| compound | symmetry | system | method | remark | result |
|---|---|---|---|---|---|
| Ru(0001), with a full layer of H in fcc hollows | - | C atom (bonded to 2 H, N and C) of intact adsorbed (3-aminopropyl)triethoxysilane, coverage 0.63 per nm² | RPBE ΔSCF on r2SCAN+rVV10 geometries | its lab check passed, but had no case like this; at best metastable, as a reacted form is lower | C 1s BE (vs. E<sub>F</sub>, one-point calibration to experiment) 285.57 eV |
| the gas-phase ion-pair formation e⁻ + Cu(NMe2) → Cu⁻ + NMe2⁺ (rearranged) + e⁻ | - | - | r2SCAN-D4//ωB97X-D3(BJ) | not checked against measurements | thermochemical threshold E<sub>th</sub>(0 K) 6.64 eV |
| amorphous In-Ga oxide (In:Ga = 2:1) | - | Ga atom (bonded to 5 O at 1.86 to 2.08 Å) (the higher in coupling of 2 such), defect-free, quenched sample 4 | HSE06 on r2SCAN geometries | such values missed their lab check; a learned potential made the glass | ⁷¹Ga QCC (C_Q) -24.8 MHz |
| amorphous indium-zinc oxide (1:5 In:Zn) | - | O atom (bonded to 1 In and 4 Zn; 3.63 Å from the defect) at an O vacancy holding one H (charge +1; as H on metal; the missing O was bonded to 2 In and 2 Zn; nearest metals Zn at 1.9 Å, In at 2.2 Å, In at 2.4 Å, Zn at 2.7 Å and Zn at 3.6 Å) | r²SCAN | not checked against measurements; a learned potential made the glass; without the cell's charged background, about 0.2 eV higher per unit of positive charge; with the core hole its sign may differ | initial-state oxygen 1s core-electron binding energy minus its mean value in the film without defects 0.06 eV; O 1s binding energy shift in the initial-state approximation, relative to the same atom without the defect 0.05 eV |
| amorphous mixed oxide of indium, gallium and zinc in the atomic proportions 2:1:3 | - | O atom (neighbours Zn at 2.00 Å (which has 4 O), Zn at 2.02 Å (4 O), Zn at 2.07 Å (4 O), In at 2.12 Å (4 O); 2.32 Å from the defect) at an O vacancy (charge +2; the missing O was bonded to 2 In and 1 Zn; nearest metals Zn at 2.1 Å, In at 2.4 Å, In at 2.8 Å, Zn at 3.1 Å and Zn at 3.1 Å) | r2SCAN with a full core hole | such values missed their lab check; a learned potential made the glass; includes a lasting rearrangement of the glass | O K-edge onset energy relative to that of the same atom in the defect-free cell 0.27 eV; centre-of-gravity shift of the O K-edge absorption spectrum with respect to the same atom in the defect-free cell -0.32 eV |
| the reaction AlH(Cp)* → Al(Cp)* + H* on Al-terminated D023-ZrAl3(110) | - | - | RPBE//rev-vdW-DF2 | - | activation energy (E<sub>a</sub>) relative to the adsorbed reactant state 0.09 eV |
| Ge(100)-(2×1), with one Cl on each dimer atom, after adsorbing 1.6 O per nm² | - | reaction O(g) → O(surface), 1.28 nm² cell | HSE06//r2SCAN+rVV10 | r2SCAN+rVV10 missed its lab check on metals; a rebuilt layer, which a real surface needn't reach | average reaction energy from zero to this coverage -5.03 eV |
| quartz (SiO<sub>2</sub>) | P3<sub>2</sub>21 | Na–C defect pair (Na<sub>i</sub>–C<sub>O</sub>), charge 0, spin 1/2, about C1 symmetry, nucleus: C with 3 Si at 1.82 to 1.85 Å, part of the defect and with the most spin | HSE | - | isotropic HFCC for ¹³C 63.0 MHz; ¹³C anisotropic hyperfine parameter b (A∥ = a + 2b) 68.7 MHz; local spin population from Voronoi analysis 0.820 electrons; s-orbital spin population in the atom's PAW sphere 0.022 electrons; p-projected spin magnetization within the atom's PAW sphere 0.383 electrons |
| amorphous gallium-zinc oxide (1:2 Ga:Zn) | - | Zn atom (bonded to 4 O; 2.44 Å from the defect) at interstitial H (charge -1; as H on metal; nearest metals Zn at 1.6 Å, Zn at 2.0 Å, Zn at 2.4 Å, Ga at 2.5 Å and Ga at 2.9 Å) | LAK on r2SCAN geometries | such values missed their lab check; a learned potential made the glass; usually not the lowest form at this charge; includes a lasting rearrangement of the glass | QCC C_Q for Zn-67 20.2 MHz |
| Ruddlesden-Popper-type Sr<sub>3</sub>Ti<sub>2</sub>O<sub>7</sub> | - | (001) film clamped to the lattice of SrRuO3, space group I4/mmm, the ideal Ruddlesden-Popper cell's axes a ≤ b | r2SCAN+rVV10 | this method missed its lab check; r2SCAN+rVV10 missed a lab check of how strain shifts anatase's soft mode | ratio of the soft-mode dielectric strength to the ionic permittivity along a 0.79; ratio of the soft-mode dielectric strength to the ionic permittivity along b 0.79 |
| substitutional chlorine impurity at the Σ5 (210)[001] symmetric tilt grain boundary in face-centered cubic copper | - | one Cl atom per 0.14 nm² of GB area, tension normal to the GB at 0 K, lateral lattice parameters fixed, 30-site bicrystal, minimum width 3.6 Å, GB spacing 12 Å, strain relative to the length of the clean bicrystal | r²SCAN | a rearranged structure's, as it gave way in part first, so it may depend much on the loading steps | distance between the Cl-Cu neighbours that the load stretches most (at the highest stress) 5.07 Å; largest empty-sphere radius at the maximum stress, measured to nuclear centres 2.6 Å; maximum sideways shift between adjacent atoms at the stress peak 2.3 Å |
| clean Mo(110) | - | ordered monolayer of the carboxylic acid C12H22O2 (R-COOH → RCOO* + ½ H2, R = undec-10-enyl), molecular coverage 3.58 nm⁻², 1 per periodic cell | r2SCAN+rVV10 on rev-vdW-DF2 geometries | not checked against measurements; a carboxylate has bent over, and binds through its carbon too | monolayer formation energy per molecule from the uncoated substrate and the vapor (negative values favorable) -3.33 eV |
| hydroxylated m-HfO<sub>2</sub>(-111) surface with terminal OH, bridging OH and H<sub>2</sub>O coverages of 2.3, 2.3 and 2.3 nm⁻² | - | surface O atom (bonded to Hf, and to Si of the adsorbate; accepting 2 H bonds from O; 0.4 Å below the adsorbate-free surface's top heavy atom) beside reacted SiCl4 (split into Cl3Si (on Hf and O) and Cl (with no bond to the surface)), adsorption density 0.76 nm⁻² | r2SCAN+rVV10 | other products may be lower | length of the O–Hf bond 2.09 Å; r(O_surf–Si_ads) 1.63 Å; shortest d(H···A) of the accepted O–H···A hydrogen bonds 1.91 Å |
| interstitial nitrogen just below the aluminum-terminated (100) surface of NiAl | - | 1.5 N/nm², most stable site at depth ≤ 2.15 Å | rev-vdW-DF2 | - | maximum displacement of the host atoms 0.60 Å; host strain energy E<sub>strain</sub> 0.71 eV |
| amorphous mixed oxide of indium, gallium and zinc in the atomic proportions 3:1:1 | - | O atom (bonded to 3 In and 1 Zn at 1.96 to 2.30 Å), defect-free, melt-quenched sample 8 | HSE06 on r2SCAN geometries | such values missed their lab check; a learned potential made the glass | ¹⁷O quadrupolar coupling constant C_Q 1.81 MHz |
| cubic BN | - | vacant N site (VN), μ<sub>tot</sub>(q = 0) = 1 μB, μ<sub>tot</sub>(q = -1) = 0 μB | r²SCAN | a lower electronic state was found; such values missed their lab check | E<sub>rel</sub> (q = 0, from the q = -1 geometry) 1.75 eV; S (q = 0, from the q = -1 geometry) 23; effective vibrational energy ħΩ of the charge 0 state along the 0/-1 configuration coordinate 71 meV; E<sub>rel</sub> (q = -1, from the q = 0 geometry) 1.30 eV; S (q = -1, from the q = 0 geometry) 17; effective vibrational energy ħΩ of the charge -1 state along the 0/-1 configuration coordinate 70 meV |
| gas-phase dissociation LaH(NEtMe)2⁻ → La(NEtMe)2 + H⁻ | - | - | ωB97M-V//ωB97X-D3(BJ) | not checked against measurements | dissociation energy D_0 2.61 eV |
| zinc-blende GaAs | - | H–vacancy defect pair (H<sub>i</sub>–Va<sub>As</sub>), total magnetization (μB): 0 for q = +2, 1 for q = +1, metastable minimum for q = +1 | r²SCAN | one charge is never the lowest (negative U); such values missed their lab check | E<sub>rel</sub> (q = +2, from the q = +1 geometry) 0.50 eV; S (q = +2, from the q = +1 geometry) 40; effective vibrational energy ħΩ of the charge +2 state along the +2/+1 configuration coordinate 12 meV; E<sub>rel</sub> (q = +1, from the q = +2 geometry) 0.39 eV; S (q = +1, from the q = +2 geometry) 31; effective vibrational energy ħΩ of the charge +1 state along the +2/+1 configuration coordinate 13 meV |
| silicon-rich hydrogenated amorphous silicon nitride (SiN:H) with 13% H (modelled as Si52N56H16) | - | reaction Si-N + HBr → Si-Br + H-N of one molecule with one Si-N bond, at one 1.78 Å bond picked for a low transition state, with the attacked Si bonded to 3 N and 1 Si, and the leaving N to 3 Si at angles of 103° and 113° to the bond | r2SCAN on r2SCAN+rVV10 geometries | the same calculation in r2SCAN+rVV10 missed its lab check on reaction energies; the glass is a bond-switching model; the attacked bond doesn't fully break | net reaction energy E<sub>rxn</sub> (reference: molecule in vacuum and empty glass matrix, negative values favorable) -0.32 eV |
| oxygen vacancy with an added nitrogen atom near the interface of monoclinic HfO<sub>2</sub>(001) deposited on amorphous SiO<sub>2</sub> | - | 1.5 Å inside the m-HfO<sub>2</sub> layer, measured from interface 1 | r²SCAN | one site in one model; a lower state of another sort isn't counted; not checked against measurements | detachment energy of nitrogen as a free atom, with the charge state staying at +2 3.17 eV; binding energy (positive if bound) relative to a free N atom (Fermi level at mid-gap of monoclinic HfO2) 6.23 eV |
| amorphous indium-zinc oxide (1:3 In:Zn) | - | O atom (bonded to 1 In and 3 Zn at 1.98 to 2.16 Å), defect-free, melt-quenched sample 5 | r²SCAN | such values missed their lab check; a learned potential made the glass | ¹⁷O quadrupolar coupling constant C_Q -1.98 MHz; asymmetry parameter of the nuclear quadrupole interaction 0.84 |
| TiC | Fm-3m | brittle cleavage parallel to the (210) crystallographic plane, stepped cut, 4.33 × 9.68 Å cell | RPBE on rescaled r2SCAN geometries | not checked against measurements; may depend on the slab's thickness | relaxed cleavage energy (sum over both faces, most stable structure found in r2SCAN) 4.39 J/m2 |
| hydroxyl-covered (0001) face of hexagonal La<sub>2</sub>O<sub>3</sub> with an areal density of 10.0 OH nm⁻² | - | reaction OH* + aniline → NHPh* + H2O (surface group's replacement), 1.20 nm² surface cell | rev-vdW-DF2//r2SCAN+rVV10 | not checked against measurements; a higher saddle may lie on the way; the barrier may be largely the molecule's release from another site; the product isn't quite the equation's; the saddle covers only part of the step; the saddle may be that of another motion | E<sub>TS</sub> − E(separated reactants) 0.12 eV; reverse barrier from the adsorbed products 0.22 eV |
| wurtzite GaN | P6<sub>3</sub>mc | Mn–Al defect pair (MnGa–AlGa), charge 0, spin 2, about Cs symmetry, nucleus: Ga with 4 N at 1.92 to 1.95 Å, 3.22 Å from the atom with the most spin, mean of 2 alike | DD-PBE0 on HSE06 geometries | - | ⁶⁹Ga quadrupole coupling constant 3.00 MHz; local spin population from Voronoi analysis 0.012 electrons |